First-principles data

[MS-B86bl] WMo2S2Se4 in Cm, monoclinic, -3.6% biaxial (001) strain at constant perpendicular cell length: calculated energy gap = 1.04 eV
[HSE06] HfTi3Si2C6 in P3m1, trigonal, +2.4% uniaxial strain parallel to [11-20]: calculated energy gap = 1.45 eV
[PBEsol] CaSiSe3 in Pm-3m: bulk modulus = 63 GPa
[PBEsol] Y2Pd2In in P4/mbm, tetragonal, constrained to the Np2Pd2In lattice: calculated energy gap = 0.00 eV
[r2SCAN] MgHg5SeTe5 in P3m1, -1.5% uniaxial strain along [1-100]: refractive index at 193 nm = 1.700, optical constant k at λ = 193 nm = 2.095
[r2SCAN] CaFeCoC2 in I-4m2, tetragonal: unit-cell edge length a = 3.397 Å, unit-cell parameter c = 9.965 Å, ρ_calc = 5.165 g/cm³, mean nearest-neighbor separation = 2.103 Å
[r2SCAN] NiCo4Pd in P3m1, trigonal: electronic DOS in a window of about ±0.2 eV centered on the Fermi energy = 0.699 states/eV per atom, near-EF spin polarization = -59.99 %, max. atomic spin moment ms = 1.968 Bohr magnetons
[HSE06] TlCu2InCl6 in R-3, rhombohedral, -1.5% uniaxial strain parallel to [11-20]: calculated energy gap = 2.89 eV
[MVS] Ba2AgAl2O6 in C2/m: electronic DOS in a window of about ±0.4 eV centered on the Fermi energy = 0.190 states/eV per atom
[PBEsol] KYCl2Br2 in R3m (remark: doubtful): me* = 2.29 m_0
[HSE06] LaAlF6 in Fm-3m, cubic, -1% uniaxial strain parallel to [110]: calculated direct band gap = 9.275 eV, strain energy per atom = 0.274 meV atom⁻¹, stress along the uniaxial loading direction (positive for tension) = -0.490 GPa
[HSE06] Zn2SnGeN4 in Pmn21, orthorhombic, ε_biax = +1.5% in the (010) plane: longest Zn bond length in the first coordination shell = 2.087 Å, lattice strain perpendicular to the (010) planes = -1.040 %